Computed values

| Crystal | Symmetry | Case | Functional | Remark | Result |
|---|---|---|---|---|---|
| Li4HfSc5 | P4/mmm | at the lattice parameters of Sc5HfCu4 | r²SCAN | - | density of states within about 0.2 eV of the Fermi level 1.183 states/eV per atom; shear modulus (Hill average) 26.86 GPa; Young's modulus (Hill average) 72.02 GPa; elastic constant C11 105.2 GPa; elastic constant C12 58.02 GPa; elastic constant C13 64.72 GPa |
| RhPbO3 | P63/mmc | at the lattice parameters of BaRhO3 | TPSS | - | density of states within about 0.2 eV of the Fermi level 0.545 states/eV per atom |
| SnPdGd | P-62m | - | LDA+U | - | density of states within about 0.2 eV of the Fermi level 0.331 states/eV per atom; spin polarisation near the Fermi level 3.34 %; largest spin moment on one atom 6.927 μB |
| VHf2S2Se4 | P3m1 | at the lattice parameters of Hf2TaS2Se4 | HSE | - | density of states within about 0.2 eV of the Fermi level 0.044 states/eV per atom; spin polarisation near the Fermi level 69.35 %; largest spin moment on one atom 1.389 μB |
| In2PtLu6 | P-62m | - | GGA-PBEsol | - | density of states within about 0.2 eV of the Fermi level 1.231 states/eV per atom |
| CuCaO2 | Cmmm | biaxial ε_∥ = -3%, (010) plane | r2SCAN+D3(BJ) | - | density of states within about 0.2 eV of the Fermi level 0.269 states/eV per atom; energy relative to the unstrained cell 20.50 meV/atom; mean in-plane stress, positive in tension -9.986 GPa |
| LaSi2 | I41/amd | using the CmSi2 lattice constants | r²SCAN | - | density of states within about 0.2 eV of the Fermi level 0.502 states/eV per atom |
| Al4AuNi | P3m1 | - | HSE | doubtful | density of states within about 0.2 eV of the Fermi level 0.209 states/eV per atom |
| Pd2Ti | I4/mmm | uniaxial strain ∥ [100]: -1.5% | GGA-PBEsol | - | density of states within about 0.2 eV of the Fermi level 0.655 states/eV per atom; mean Fermi velocity 3.399 10⁵ m/s; energy relative to the unstrained cell -2.211 meV/atom; uniaxial stress, positive in tension 2.024 GPa |
| MoAs2 | C2/m | biaxial ε_∥ = +3.6%, (001) plane | GGA-PBEsol | - | density of states within about 0.2 eV of the Fermi level 0.450 states/eV per atom; energy relative to the unstrained cell 35.74 meV/atom; mean in-plane stress, positive in tension 8.916 GPa |
| YZn2SrTe4 | P2/m | - | AM05 | - | density of states within about 0.2 eV of the Fermi level 0.472 states/eV per atom |
| IrHf | P4/mmm | - | r²SCAN | - | density of states within about 0.2 eV of the Fermi level 0.686 states/eV per atom; mean Fermi velocity 5.234 10⁵ m/s; shear modulus (Hill average) 72.13 GPa; Young's modulus (Hill average) 195.4 GPa; elastic constant C11 320.3 GPa; elastic constant C12 146.1 GPa |
| In3Te4 | C2/m | - | GGA-PBEsol | - | density of states within about 0.2 eV of the Fermi level 0.295 states/eV per atom |
| WV2CrN4 | P-6m2 | - | DFT-LDA | - | density of states within about 0.2 eV of the Fermi level 0.521 states/eV per atom |
| Ga4NPAs2 | P3m1 | - | LAK | - | density of states within about 0.2 eV of the Fermi level 0.051 states/eV per atom |
| Ga5FeLa | P4/mmm | - | GGA-PBEsol | not the ground state; doubtful | density of states within about 0.2 eV of the Fermi level 0.486 states/eV per atom |
| Sc2Na2SbCl5 | I4/mmm | at a pressure of 1 GPa | rev-vdW-DF2 | - | density of states within about 0.2 eV of the Fermi level 0.353 states/eV per atom |
| Ni3Se4 | R-3m | - | vdW-DF-cx | - | density of states within about 0.2 eV of the Fermi level 0.436 states/eV per atom |
| Ga2Au2Ni3 | C2/m | at the lattice parameters of Pd3Au2Ga2 | optB88-vdW | - | density of states within about 0.2 eV of the Fermi level 0.613 states/eV per atom |
| Ga3Co2Mn | P4/mmm | at a pressure of 12 GPa | BEEF-vdW | - | density of states within about 0.2 eV of the Fermi level 0.414 states/eV per atom; spin polarisation near the Fermi level -4.30 %; largest spin moment on one atom 2.171 μB |
| CoTa2 | I4/mcm | uniaxial strain ∥ [110]: +3% | LAK | doubtful: the average over energy may be far from the value at the Fermi level itself, and can even change the other way | density of states within about 0.2 eV of the Fermi level 0.840 states/eV per atom |
| YGe2 | I41/amd | (001) in-plane biaxial strain of +2%, no out-of-plane cell relaxation | HSE | - | density of states within about 0.2 eV of the Fermi level 0.291 states/eV per atom; energy relative to the unstrained cell 9.680 meV/atom; mean in-plane stress, positive in tension 3.433 GPa |
| MgSc3Se | Cmcm | - | TM | doubtful: the average over energy may be far from the value at the Fermi level itself, and can even change the other way | density of states within about 0.2 eV of the Fermi level 0.893 states/eV per atom |
| Y4Sb3S | Pmm2 | - | GGA-PBEsol | - | density of states within about 0.2 eV of the Fermi level 0.358 states/eV per atom |